First-principles data

crystal & symmetry & theory & remark & resistivity from phonons at 300 K (in the basal plane) [μΩ cm] & resistivity from phonons at 300 K (along c) [μΩ cm] & electron-phonon coupling constant λ & electrons' mean free path at 300 K [nm] \\
\hline
ZrPd₂Zn & I4/mmm & DFT (PBEsol) & doubtful & 35.52 & 64.46 & 0.430 & 23.79 \\